| crystal | symmetry | functional | surface formation energy [J m-2] |
|---|---|---|---|
| orthorhombic BiCaLi(210) surface | Pnma, no. 62 | r²SCAN+rVV10 | 0.73 |